DFT results

## Ba3Lu2O7 (I4/mmm), -1% biaxial strain in the (110) plane
r2SCAN+D3(BJ)-ATM results
D(E) averaged from about 0.4 eV below to about 0.4 eV above EF: 0.806 states/eV per atom
E_strained − E_unstrained: 1.904 meV atom⁻¹
⟨σ∥⟩ (tension positive): -2.038 GPa